Computed values

| formula | space group | case | method | remark | result |
|---|---|---|---|---|---|
| m-ZrO$_2$ | - | aluminum–carbon defect pair (AlZr–CO), charge 0, spin 1/2, on the O site with 3 Zr at a mean 2.09 Å, about C1 symmetry, nucleus: Zr with 7 O at 2.06 to 2.29 Å and 1 C at 2.78 Å, 2.78 Å from the atom with the most spin | HSE06 | this charge is never the stable one | ⁹¹Zr nuclear quadrupole coupling constant (NQCC) -27.4 MHz; η$_Q$ 0.43; site spin magnetisation (Voronoi-cell integration) 0.043 electrons; s-projected spin magnetization within the atom's PAW sphere 0.001 electrons; atomic d spin population ρ$_d$ (PAW sphere) 0.025 electrons; f-orbital spin population in the atom's PAW sphere 0.001 electrons |
| ZrSiO$_4$ | I4$_1$/amd, no. 141 | nitrogen–nitrogen defect pair (NO–NO), charge +1, spin 1/2, about C1 symmetry, nucleus: Zr with 6 O at 2.06 to 2.42 Å and 2 N at 2.16 to 2.25 Å, 2.16 Å from the atom with the most spin | PBEsol on HSE06 geometries | a lower, rearranged state exists | ⁹¹Zr nuclear quadrupole coupling constant (NQCC) -34.3 MHz; site spin magnetisation (Voronoi-cell integration) 0.013 electrons |
| ordered Hf$_{0.5}$Zr$_{0.5}$O$_2$ | Pc, no. 7 | carbon–yttrium defect pair (CO–YHf), polar orthorhombic phase, Hf and Zr in alternate (001) planes, charge 0, spin 1/2, on the O site with 2 Hf and 2 Zr at a mean 2.19 Å, about C1 symmetry, nucleus: Zr with 7 O at 1.99 to 2.28 Å, 4.54 Å from the atom with the most spin | PBEsol on HSE06 geometries | this charge is never the stable one; the sign means little, as η is near 1 | ⁹¹Zr nuclear quadrupole coupling constant (NQCC) -29.9 MHz |